DFT results

Formula; Symmetry; System; Functional; Remark; Result
amorphous In-Ga-Zn-O (In:Ga:Zn = 3:1:1); -; "In atom (bonded to 5 O and 1 H; to 6 O without the defect; 2.06 Å from the defect) at an O vacancy holding one H (charge +1; as H on metal; the missing O was bonded to 3 In and 1 Ga; nearest metals Ga at 1.7 Å, In at 2.3 Å, In at 2.6 Å, In at 2.7 Å and In at 3.3 Å)"; r2SCAN; "such values missed their lab check, which had only other elements; a learned potential made the glass"; "quadrupole coupling constant C_Q of ¹¹⁵In -142 MHz; asymmetry parameter η of the electric field gradient tensor 0.60"
the gas-phase dissociative ionization e⁻ + Mo(NtBu)Br2 → Mo(NtBu)Br⁺ + Br + 2 e⁻; -; -; B2GP-PLYP-D3(BJ)//ωB97X-D3(BJ); "not checked against measurements; spin-contaminated"; 0 K thermochemical limit for the reaction 11.00 eV
bare Mo(110) surface; -; 1,2,4-triazole adsorbed, 1.12 nm² supercell; rev-vdW-DF2//r2SCAN+rVV10; this method missed its lab check on desorption; molecular ΔE_ads (negative for binding) -2.12 eV
bare α-Al2O3(0001); -; "Si atom (in CH3Cl2Si; bonded to C and 2 Cl, and to O of the surface) of reacted SiMeCl3 (split into CH3Cl2Si (on Al and O) and Cl (on Al)), coverage 0.73 per nm²"; HSE06 ΔSCF on r2SCAN+rVV10 geometries; "its lab check passed, but had no case like this; other products may be lower"; EB(Si 2p3/2) (adsorbate-free surface E_vac = 0, calibrated to one experimental line) 108.10 eV
H atom transfer from adsorbed CH₃CH₂CH₃ to the Si-terminated C54-TiSi₂(111) surface, leaving CH₃CHCH₃*; -; -; RPBE//rev-vdW-DF2; -; ETS relative to the gas-phase reactant 1.99 eV
tetragonal Ag1 P1 Pd5; P4/mmm; orientation-averaged, single crystal, diffuse surface scattering (p = 0); RPBE + a Boltzmann size-effect model; "not checked against measurements; its bulk resistivity comes from a calculation that missed its lab check"; "electrical resistivity as a 5 nm thin film at 295 K 24.2 micro-ohm cm; electrical resistivity as a 10 nm thin film at 295 K 18.0 micro-ohm cm; electrical resistivity as a 20 nm thin film at 295 K 14.6 micro-ohm cm; electrical resistivity as a 50 nm thin film at 295 K 12.5 micro-ohm cm"
Ga-doped m-ZrO₂ (P21/c), 12.5 cat% Ga, with 3.12% compensating O vacancies; -; epitaxially strained to the (001) plane of the polar phase at -2% biaxial strain, in its own lowest-energy orientation, single Zr₂₈Ga₄O₆₂ SQS; r2SCAN+rVV10; -; "average AIM (Bader) charge of Ga 2.02 e; average AIM (Bader) charge of Zr 2.67 e; average AIM (Bader) charge of O -1.34 e"
cubic copper (Cu); Fm3̄m; W solute atom at the (111) surface, (332) vicinal, no reconstruction, step B (close-packed, triangular microfacet), 11.7 Å terraces, W_ad on the terrace (fcc hollow), 1 W/7.6 Å of step; PBEsol; -; "height relative to the unrelaxed terrace 1.79 Å; minimum W-Cu distance 2.41 Å"
tetragonal (P42/nmc) ZrO2 with Y on 12.5% of the cation sites and Nb on 12.5% of the cation sites; -; stress-free, one quasi-random Zr24Y4Nb4O64 cell; r2SCAN+rVV10; not checked against measurements; "shortest axis of the pseudocubic unit cell 5.108 Å; middle pseudocubic lattice parameter 5.124 Å; long-axis lattice parameter of the pseudocubic cell 5.198 Å"
amorphous Si3N4 with 4.3 NH2 and 4.3 NH per nm²; -; "etch step (*N)SiF3 + HCl(g) → *NH + SiClF3(g) (HCl breaking the last Si-N back bond; once the site has reacted with 2 HF), at the Si that starts bonded to F at 1.58, F at 1.58, F at 1.58 and N at 1.67 Å, whose 1.67 Å bond breaks, 1.16 nm² cell"; HSE06-D3(BJ)//r2SCAN+rVV10; "not checked against measurements; one patch of a glass that a learned potential made; one site of one small amorphous model; the surface is metastable, as it has a lower form"; E_ads = E(surface + reactant) − E(surface) − E(reactant) -0.28 eV
pair of neutral Sc and Nb atoms in vacuum; -; head-on approach along the lowest potential curve found, at the stated c.m. energy; scalar-relativistic PBE0; not checked against measurements; "minimum internuclear distance at a collision energy of 1 eV 1.726 Å; minimum internuclear distance at a collision energy of 3 eV 1.635 Å; minimum internuclear distance at a collision energy of 10 eV 1.478 Å; minimum internuclear distance at a collision energy of 30 eV 1.285 Å; minimum internuclear distance at a collision energy of 100 eV 1.033 Å; minimum internuclear distance at a collision energy of 300 eV 0.806 Å"
pristine NiSi(010) in the Pnma setting with b as the smallest lattice parameter; -; "surface Si atom (bonded to 4 Ni, and to C of the adsorbate; 0.2 Å above the adsorbate-free surface's top heavy atom) beside reacted CF2 (split into CF (on Ni and Si) and F (on Si)), areal coverage of 0.89 per square nanometer"; RPBE ΔSCF on r2SCAN+rVV10 geometries; "its lab check passed, but had no case like this; the thin slab distorts; the surface is metastable, as it has a lower form; other products may be lower"; "Si 2p3/2 binding energy (referenced to the Fermi level, calibrated to one measured line) 99.21 eV; Si 2p3/2 CLS relative to the substrate component -0.47 eV"